Calculated properties

HCl + Ti(OH)₂(OOH)(NHTi(OH)₃) → TiCl(OH)₂(OOH) + Ti(OH)₃(NH₂) (in water), in pure water, 1 M undissociated molecules, continuum solvation only by DLPNO-CCSD(T)/CBS//B3LYP-D4 plus ωB97M-V/SMD solvation (remark: checked against only a few measurements) -> reaction free energy at 25 °C -96.0 kJ/mol
reaction NH₂OH + Ga(OH)₂(OGa(OH)₂(H₂O))(H₂O) → Ga(OH)₂(ONH₂)(H₂O) + Ga(OH)₃(H₂O) in water, in pure water, 1 M undissociated molecules, continuum solvation only by r2SCAN-D4/SMD//B3LYP-D4 (remark: checked against only a few measurements) -> reaction free energy at 25 °C 16.3 kJ/mol
aqueous reaction between HF and the [BF₂(OH)₂]⁻ anion yielding H₂O and [BF₃(OH)]⁻, in pure water, 1 M undissociated molecules, continuum solvation only by ωB97M-V/C-PCM//B3LYP-D4 (remark: ωB97M-V favors borates' fluorination far too much, to judge by measurements) -> reaction free energy at 25 °C -53.0 kJ/mol
HCl + Si(OH)₃(OHf(OH)₃) → Si(OH)₄ + HfCl(OH)₃ (in water), in pure water, 1 M undissociated molecules, continuum solvation only by LC-ωPBE-D3(BJ)/SMD//B3LYP-D4 (remark: checked against only a few measurements) -> reaction free energy at 25 °C -23.2 kJ/mol
reaction HF + Sc(OH)₂(OScF₂(H₂O))(H₂O) → ScF₃(H₂O) + Sc(OH)₃(H₂O) in water, in pure water, 1 M undissociated molecules, continuum solvation only by ωB97M-V/SMD//B3LYP-D4 (remark: checked against only a few measurements; the continuum hydrates HF too weakly) -> reaction free energy at 25 °C -29.7 kJ/mol, electronic energy difference ΔEel (products minus reactants) -11.1 kJ/mol
the aqueous reaction CH3C(O)OOH + SiF(SiH3)3 → CH3COOH + SiF(SiH3)2(OSiH3), undissociated molecules at 1 mol/L in pure water, no explicit solvent by DLPNO-CCSD(T)/CBS//B3LYP-D4 plus ωB97M-V/SMD solvation (remark: checked against only a few measurements) -> reaction free energy at 25 °C -527.3 kJ/mol
HF + Si(NH₂)₃(NHSi(NH₂)₃) → SiF(NH₂)₃ + Si(NH₂)₄ (in water), in pure water, 1 M undissociated molecules, continuum solvation only by DLPNO-CCSD(T)/CBS//B3LYP-D4 plus ωB97M-V/SMD solvation (remark: checked against only a few measurements; the continuum hydrates HF too weakly) -> reaction free energy at 25 °C -87.9 kJ/mol
aqueous reaction C6H15FSi4 (SMILES F[Si]12C[SiH]3C[SiH](C[SiH](C3)C1)C2) + H2O → C6H17FOSi4 (SMILES C[SiH]1C[SiH]2C[SiH](C1)C[Si](O)(F)C2), in pure water, 1 M undissociated molecules, continuum solvation only by ωB97M-V/SMD//B3LYP-D4 (remark: checked against only a few measurements) -> reaction free energy at 25 °C -57.8 kJ/mol, electronic energy difference ΔEel (products minus reactants) -84.1 kJ/mol